Compound & Symmetry & Functional & Remark & Mixing energy relative to GeSbTe$_3$ and GePTe$_3$ in the P21/m structure [meV per atom] \\
\hline
Ge$_2$SbPTe$_6$ & #6 & MACE-MPA-0 (machine-learned potential) & doubtful: it includes the strain energy of another functional's geometry & 16.57 \\